Computed values

At the DD-r2SCANH level, Na$_2$MnTeO$_6$ (R3) shows a calculated largest eigenvalue gap in the neighborhood of the Fermi level of 4.883 eV, a calculated electronic gap between occupied and empty levels of 4.883 eV and a maximum atom-resolved spin moment of 2.816 μB. According to SCAN+rVV10, bismuth substituting for lead (site 2 of 2) in Pb$_4$CdTe$_5$ (C2/m) (sublattice concentration 1/12) (remark: doubtful: the k-mesh, or the interpolation on it, may be too coarse) has a calculated largest eigenvalue gap in the neighborhood of the Fermi level of 0.299 eV. At the r²SCAN level, a neutral lead monovacancy (next to 6 Se) in Pb$_3$Se$_2$Te (P$\bar{3}$m1) (24-atom supercell) shows a calculated largest eigenvalue gap in the neighborhood of the Fermi level of 0.825 eV and a calculated electronic gap between occupied and empty levels of 0.000 eV. According to DSH, a neutral N-on-Br antisite in Li5NBr2 (Immm) (40-atom cell) (remark: doubtful) has a calculated largest eigenvalue gap in the neighborhood of the Fermi level of 3.240 eV. According to revM06, oxygen substituting for nitrogen in orthorhombic potassium cyanide (Pmmn) (sublattice concentration 1/8) has a calculated largest eigenvalue gap in the neighborhood of the Fermi level of 4.863 eV, a calculated electronic gap between occupied and empty levels of 3.567 eV, a total spin magnetic moment of the cell of 1 μB and a maximum atom-resolved spin moment of 0.310 μB. At the HISS level, niobium substituting for copper in stannite-type Cu$_2$ZnGeTe$_4$ (sublattice concentration 1/8) (remark: doubtful: the moment doesn't fit the electron count, so bands are partly filled on this k-mesh) shows a calculated largest eigenvalue gap in the neighborhood of the Fermi level of 0.461 eV, a calculated electronic gap between occupied and empty levels of 0.000 eV, a total spin magnetic moment of the cell of 0.750 μB and a maximum atom-resolved spin moment of 1.015 μB. According to HSE06, arsenic substituting for sulfur (site 2 of 3) in ordered CdS$_{0.6}$Te$_{0.4}$ (Cm) (sublattice concentration 1/9) (remark: doubtful) has a calculated largest eigenvalue gap in the neighborhood of the Fermi level of 1.006 eV and a maximum atom-resolved spin moment of 0.083 μB. In the lab, CdS0.6Te0.4 (alloy) shows an optical gap of 1.54 eV (film, direct allowed transition, Tauc plot). At the r²SCAN level, a neutral neodymium monovacancy in NdSeF (P4/nmm) (24-atom supercell) (remark: doubtful: the cell isn't fully relaxed) shows a calculated largest eigenvalue gap in the neighborhood of the Fermi level of 0.402 eV and a calculated electronic gap between occupied and empty levels of 0.000 eV. According to HSE06, a neutral Al-on-Be antisite in BeInAlSe4 (I-4) (56-atom cell) has a calculated largest eigenvalue gap in the neighborhood of the Fermi level of 2.413 eV and a calculated electronic gap between occupied and empty levels of 0.000 eV. At the HSE03 level, ordered Ga$_{0.625}$Al$_{0.375}$Sb (Cmm2) shows a calculated largest eigenvalue gap in the neighborhood of the Fermi level of 0.906 eV and a calculated electronic gap between occupied and empty levels of 0.906 eV. According to r2SCAN+D3(BJ), bromine substituting for tellurium in K$_2$Pd$_3$Te$_4$ (Fmmm) (sublattice concentration 1/16) has a calculated largest eigenvalue gap in the neighborhood of the Fermi level of 0.261 eV and a calculated electronic gap between occupied and empty levels of 0.000 eV. At the r2SCAN+rVV10 level, cadmium substituting for silver (site 2 of 2) in Ba$_2$Ag$_2$Se$_3$ (P$\bar{1}$) (sublattice concentration 1/8) shows a calculated largest eigenvalue gap in the neighborhood of the Fermi level of 1.260 eV and a calculated electronic gap between occupied and empty levels of 0.000 eV. According to r2SCAN+D3(BJ)-ATM, phosphorus substituting for sulfur (site 3 of 5) in Mg$_3$Cd$_3$S$_5$Te (Cm) (sublattice concentration 1/15) (remark: doubtful) has a calculated largest eigenvalue gap in the neighborhood of the Fermi level of 1.614 eV. According to HSE06, MgH$_6$Cu$_3$O$_6$Cl$_2$ (P$\bar{3}$m1) (remark: doubtful) has a calculated largest eigenvalue gap in the neighborhood of the Fermi level of 3.789 eV. According to HSE06, trirutile Ta$_2$VO$_6$ (remark: not the ground state) has a calculated largest eigenvalue gap in the neighborhood of the Fermi level of 1.486 eV, a calculated electronic gap between occupied and empty levels of 1.486 eV and a maximum atom-resolved spin moment of 2.343 μB. According to GW (G0W0 from r2SCAN), MnAuO3 (P-1) (remark: not the ground state) has a calculated largest eigenvalue gap in the neighborhood of the Fermi level of 1.534 eV and a calculated electronic gap between occupied and empty levels of 1.534 eV.